Calculated properties

h-BN (P6$_3$/mmc, hexagonal), arsenic substitutional on nitrogen (As$_{\mathrm{N}}$) / DD-RSH-CAM / minimum As–B interatomic distance in charge state -1 1.92 Å / off-centre displacement of the As atom at charge -1 1.17 Å / minimum As–B interatomic distance in charge state -2 1.96 Å / off-centre displacement of the As atom at charge -2 1.28 Å